When a surface O atom (bonded to Si, and to Sb of the adsorbate; 0.4 Å below the adsorbate-free surface's top heavy atom) beside the adsorbed product of the step O-H* + Sb(NMe2)3 → O-Sb(NMe2)2* + HNMe2 on low-cristobalite SiO2 (101) facet terminated by single silanols at 4.9/nm² (adsorption density 0.61 nm⁻²) is calculated with r²SCAN on r²SCAN+rVV10 geometries (remark: the product may have lower forms), the O Bader charge (ground state) is -1.47 e.
We ran r²SCAN+rVV10 on a C atom (in C14H17Ru; bonded to 2 H and 2 C; one of 2 alike) of reacted Ru(EtCp)2 (split into C14H17Ru (on Ta) and H (on Ta)) on clean Ta(110) (adsorption density 0.81 nm⁻²) (remark: other products may be lower) and found that its minimum C–H bond length is 1.09 Å, its maximum C–H bond length is 1.10 Å, its length of the shortest carbon–carbon bond is 1.51 Å, its longest C–C bond length is 1.52 Å and its z − z(top heavy atom of the adsorbate-free surface) is 4.2 Å.
When substitutional Mn on the Pt site in freestanding 1T-PtSe2 monolayer is calculated with r²SCAN+rVV10 (remark: not checked against measurements), the formation energy when neutral (from α-Mn and fcc Pt) is -0.69 eV.
When Ti on Zr's site next to a vacancy of O in monoclinic ZrO2 (P21/c) (charge +1, spin 1/2, on the O site with 3 Zr at a mean 2.09 Å, about C1 symmetry, nucleus: Ti with 6 O at 1.95 to 2.33 Å, part of the defect and with the most spin) is calculated with DD-PBE0 on HSE06 geometries (remark: transition-metal guests' couplings missed their lab check; much of the isotropic part may be the PAW potential's error; the orbital term is left out, and may be large), the ⁴⁷Ti isotropic hyperfine coupling constant is 24.5 MHz.
We ran r²SCAN on HSE06 geometries on Tc_{C} in cubic diamond (C) (charge +1, spin 1, about Td symmetry, nucleus: C with 4 C at 1.54 to 1.56 Å, 2.96 Å from the atom with the most spin, mean of 12 alike) (remark: in a test radical the isotropic part was over 25% off the all-electron value) and found that its isotropic ¹³C hyperfine coupling constant is -1.08 MHz and its axial component b of the carbon-13 hyperfine tensor (A∥ = a + 2b) is 0.69 MHz.
When the band of the Si-O stretch of O bonded to two Al and Si (one mode per cell) at the reacting site after the step O-H* + SiPh(OMe)3 → O-SiPh(OMe)2* + MeOH on hydroxylated α-Al2O3(0001) surface with 15.3 bridging OH groups per nm² (cell area 1.4 nm²) is calculated with rev-vdW-DF2 (remark: not checked against measurements; the product may have lower forms), the out-of-plane IR intensity per cell is 160 km/mol.
When one impact of a neutral 25 eV Ar atom on clean Si(100)-p(2×2) with buckled dimers (tilted 30° from normal incidence, impact parameter 0.69 Å relative to the outermost Si and 1.27 Å relative to Si 1.4 Å under the top, 0 K, depth referenced to the highest host atom (negative above)) is calculated with r²SCAN molecular dynamics (remark: one trajectory, not a mean), the projectile depth after 1.2 fs is -2.94 Å, the projectile depth after 7.1 fs is -2.38 Å, the projectile depth after 13.1 fs is -1.82 Å, the projectile depth after 19.2 fs is -1.26 Å, the projectile depth after 26.3 fs is -0.70 Å and the projectile depth after 37.7 fs is -0.17 Å.
We ran DFT (r2SCAN) on an O atom (bonded to 2 In and 2 Zn; 2.98 Å from the defect) at an O vacancy (charge +2; the missing O was bonded to 2 In and 2 Zn; nearest metals Zn at 2.2 Å, In at 2.5 Å, Zn at 2.6 Å, In at 2.6 Å and Zn at 3.3 Å) in amorphous InZnO_x (In/Zn = 1/2) (remark: such values missed their lab check; a learned potential made the glass) and found that its electric quadrupole coupling constant C_Q of the O-17 nucleus is 2.64 MHz and its quadrupole asymmetry parameter η is 0.38.
When a Ge dangling bond (backed by two Ge and one Si) with N in place of the Ge near the interface of SiO2 on relaxed Si0.25Ge0.75(001) (distance from interface 2 into the Si0.25Ge0.75: 0.5 Å) is calculated with HISS (remark: one site in one model; one charge is only metastable; the same calculation in HSE06 missed its lab check), the defect transition level (0/-1) above E_V of Si0.25Ge0.75 is 1.27 eV and the defect transition level (-1/-2) above E_V of Si0.25Ge0.75 is 1.24 eV.
When In migration by the interstitial mechanism in zinc-blende AlAs (F-43m) (path: the lowest for long-range travel, charge +3) is calculated with DFT (r2SCAN) (remark: not checked against measurements), the E_mig is 1.55 eV.
When gaseous As(OMe) (name: methoxoarsenic) is calculated with binary-encounter-Bethe (BEB) theory on G0W0 levels//ωB97X-D3(BJ) (remark: not checked against measurements), the ⟨σ_ion v⟩ for Maxwellian electrons at kT_e = 2 eV is 4.3e-16 m³/s, the ⟨σ_ion v⟩ for Maxwellian electrons at kT_e = 3 eV is 2.7e-15 m³/s, the ⟨σ_ion v⟩ for Maxwellian electrons at kT_e = 5 eV is 1.5e-14 m³/s and the ⟨σ_ion v⟩ for Maxwellian electrons at kT_e = 10 eV is 6.7e-14 m³/s.
We ran DFT (r2SCAN) on an O atom (bonded to 4 In; 3.84 Å from the defect) at an O vacancy (charge 0; the missing O was bonded to 2 In and 2 Zn; nearest metals In at 1.6 Å, In at 1.8 Å, Zn at 2.3 Å, Zn at 2.5 Å and Zn at 3.2 Å) in amorphous In-Ga-Zn-O (In:Ga:Zn = 3:1:1) (remark: such values missed their lab check; a learned potential made the glass; includes a lasting rearrangement of the glass) and found that its electric quadrupole coupling constant C_Q of the O-17 nucleus is 4.32 MHz and its quadrupole asymmetry parameter η is 0.49.